unsupported 6-cation-layer HfO2 (001) slab cleaved from the tetragonal P42/nmc phase, indexed with a = 3.6 Å, b = 3.6 Å, c = 5.2 Å, slab cell relaxed in plane, per-area values normalized to the as-cut area, no adsorbates by r2SCAN on r2SCAN+rVV10 geometries (remark: not checked against measurements; the film left that phase as it relaxed, and what it became depends on the search) => excess energy per surface area (mean of both faces, relative to the crystal) 0.933 J/m², energy relative to the bulk monoclinic (P21/c) phase 394.1 meV per cation, magnitude of the difference between its faces' vacuum levels 0.00 eV